Simulation summary

the reaction CO2* → CO* + O* on Co(0001) | r²SCAN+rVV10//rev-vdW-DF2 (remark: the same calculation in rev-vdW-DF2 missed its lab check) | reaction barrier measured from the adsorbed reactant 0.09 eV | transition-state level on the energy profile, with the gas-phase reactant as zero -0.14 eV
dissociation of adsorbed CH3C(O)O into adsorbed CH3CO and O on Ir(211) | rev-vdW-DF2 (remark: this method missed its lab check) | reaction barrier measured from the adsorbed reactant 1.27 eV
surface reaction AlH3Cl_ads → AlH2Cl_ads + H_ads on CoAl(110), Al/Co termination | RPBE//rev-vdW-DF2 (remark: the barrier may be too low, as DFT didn't follow the whole path) | reaction barrier measured from the adsorbed reactant 0.04 eV
dissociation of adsorbed SiH2 to adsorbed SiH and H on Sc/Si-terminated ScSi(010) (unit cell with c < a < b) | optB88-vdW//rev-vdW-DF2 (remark: the same calculation in rev-vdW-DF2 missed its lab check; the program warned about an electronic state; the barrier may be too low, as DFT didn't follow the whole path) | reaction barrier measured from the adsorbed reactant 0.22 eV
reaction Mo((CH3)3CN)2(N(CH3)2)* → Mo((CH3)3CN)(N(CH3)2)* + (CH3)3CN* on Mo(111) | optB88-vdW//rev-vdW-DF2 (remark: the same calculation in rev-vdW-DF2 missed its lab check) | reaction barrier measured from the adsorbed reactant 0.30 eV
reaction Al(iPr-amd)(CH3)* → Al(iPr-amd)* + CH3* on Cu(111), iPr-amd: N,N'-diisopropylacetamidinate | r²SCAN+rVV10//rev-vdW-DF2 (remark: the same calculation in rev-vdW-DF2 missed its lab check) | reaction barrier measured from the adsorbed reactant 0.60 eV
dissociation of adsorbed CH3CH2CH2 into adsorbed CH3CHCH2 and H on Rh(211) | optB88-vdW//rev-vdW-DF2 (remark: the same calculation in rev-vdW-DF2 missed its lab check) | reaction barrier measured from the adsorbed reactant 0.17 eV
the reaction Pt(MeCp)* → Pt* + (MeCp)* on Pt(111) | RPBE//rev-vdW-DF2 | reaction barrier measured from the adsorbed reactant 1.51 eV
dissociation of adsorbed CH3OH into adsorbed CH3O and H on Ru(10-15) | optB88-vdW//rev-vdW-DF2 (remark: the same calculation in rev-vdW-DF2 missed its lab check) | reaction barrier measured from the adsorbed reactant 0.46 eV | transition-state level on the energy profile, with the gas-phase reactant as zero -0.58 eV
CH2CH* ⟶ C2H2* + H* dissociation on the mixed Ru/Si-terminated (110) facet of RuSi (CsCl type) | rev-vdW-DF2 (remark: this method missed its lab check) | reaction barrier measured from the adsorbed reactant 0.84 eV
reaction Sc(Me-amd)3* → Sc(Me-amd)2* + Me-amd* on Al/Sc-terminated Al3Sc(111), Me-amd: N,N'-dimethylacetamidinate | optB88-vdW//rev-vdW-DF2 (remark: the same calculation in rev-vdW-DF2 missed its lab check) | reaction barrier measured from the adsorbed reactant 0.17 eV | transition-state level on the energy profile, with the gas-phase reactant as zero -2.63 eV
CH3CCH* dissociation to CH3CC* + H* on Si-terminated RhSi(011), a MnP-type structure indexed with b < a < c | r²SCAN+rVV10//rev-vdW-DF2 (remark: the same calculation in rev-vdW-DF2 missed its lab check) | reaction barrier measured from the adsorbed reactant 1.19 eV | transition-state level on the energy profile, with the gas-phase reactant as zero -1.10 eV
the reaction CH3CH(CH3)CH3* → CH3C(CH3)CH3* + H* on Al-terminated RuAl(100) | RPBE//rev-vdW-DF2 (remark: the reactant is unbound in this method, so this means little) | reaction barrier measured from the adsorbed reactant 1.98 eV
reaction Pt(cyclo[CCHCHCHCH])* → Pt* + cyclo[CCHCHCHCH]* on Si-terminated PtSi(011) (axes b < a < c) | optB88-vdW//rev-vdW-DF2 (remark: the same calculation in rev-vdW-DF2 missed its lab check; the saddle has no imaginary mode on a rigid slab) | reaction barrier measured from the adsorbed reactant 0.76 eV
SiFI* → SiI* + F* on the Si/Ti-terminated C54-TiSi2(131) surface (lattice parameters a < b < c) | rev-vdW-DF2 (remark: this method missed its lab check) | reaction barrier measured from the adsorbed reactant 0.12 eV
Ta(NH2)Cl* dissociation into TaCl* + NH2* on the nitrogen-terminated (10-11) surface of ε-TaN | RPBE//rev-vdW-DF2 | reaction barrier measured from the adsorbed reactant 0.67 eV